Calculated properties

GGA-PBEsol predicts that Ni$_5$Pt$_2$ (001) [C2/m, monoclinic] (17.0-Å-thick slab) has a net moment of 0.59 μB per atom. GGA-PBEsol gives the (10-11) surface of Ti2V4W3 [P-3m1] (10.2 Å film) a net moment of 0.23 μB per atom. DFT-LDA gives Cs$_3$KNiO$_4$ [Cm, monoclinic] a net moment of 0.22 μB per atom. r²SCAN gives TlCrOsO6 [P312] a net moment of 0.34 μB per atom. GGA-PBEsol gives Co$_2$Fe$_5$Rh [I4/mmm, tetragonal] a net moment of 2.25 μB per atom. r²SCAN predicts that the (010) surface of Sc2MnRh3 [Cmmm] (19.7 Å film) has a net moment of 0.76 μB per atom. DFT-LDA gives a film with its surfaces parallel to the (10$\bar{1}$0) planes of iron diboride (ca. 10 Å thick) a net moment of 0.05 μB per atom. HSE gives Co$_4$NiPd (11$\bar{2}$0) [P$\bar{6}$m2, hexagonal] (6.3-Å-thick slab) a net moment of 1.54 μB per atom.